DFT-r2SCAN predicts that orthorhombic TiGeO4 in Cmmm has a relative energy vs. the I-4m2 polymorph of -43.05 meV/atom. AM05 gives AlNbO4 in I-4m2 (started as Imm2) a relative energy vs. the I-4m2 polymorph of 0.00 meV/atom.